First-principles data

crystal & symmetry & system & functional & work function φ [eV] \\
\hline
(010) BaPdSb2 surface & Cmcm & outermost layer Sb, subsurface Ba & r2SCAN+rVV10 & 4.62 \\